formula & symmetry & theory & result \\
\hline
TlBa$_{22}$BiTh$_{8}$S$_{56}$ & #8 & HSE06 hybrid DFT & computed band gap 2.31 eV \\
BeCN$_{2}$ & #165 & HSE06 hybrid DFT & computed band gap 3.46 eV \\
Ba2AcZr3AsO8 & Pmma & r2SCAN meta-GGA & crystallographic density D$_{x}$ 6.52 g cm⁻³; signed distance to the hull of all other phases (positive above) 57 meV per atom; cohesive energy per atom 6.66 eV atom⁻¹ \\
LaBiAl$_{2}$O$_{6}$ & #146 & r2SCAN meta-GGA & atomic volume 10.9 Å^3/atom \\